Simulation summary

Compound  Theory  Ta-L bond length in the reactant (L = leaving ligand, bound through C) [Å]  Wiberg-Mayer bond order to the leaving group (total)  Compliance-based force constant of the bond that breaks [N/m]  net Bader charge on the leaving group in the reactant [e]  Electronic dissociation energy to unrelaxed fragments [kJ/mol]
gas-phase reaction TaMe5 → TaMe4 + Me  PBE0-D3(BJ)  2.164  0.89  193  -0.47  336